r2SCAN+rVV10 run on SbPO4 [P21/m] (remark: has imaginary modes) finished: softest phonon mode frequency (negative if unstable) = -43 1/cm, maximum phonon frequency = 1193 1/cm, frequency of the uppermost LO branch as q → 0 = 1193 1/cm
r2SCAN + SOC run on tetragonal LaTaS4 [#141], hole-type charge carriers finished: absolute Seebeck coefficient S(T = 900 K) at doping level N = 1e+18 cm⁻³ = 746 μV K⁻¹, absolute Seebeck coefficient S(T = 900 K) at doping level N = 1e+19 cm⁻³ = 547 μV K⁻¹, absolute Seebeck coefficient S(T = 900 K) at doping level N = 1e+20 cm⁻³ = 350 μV K⁻¹, absolute Seebeck coefficient S(T = 900 K) at doping level N = 1e+21 cm⁻³ = 161 μV K⁻¹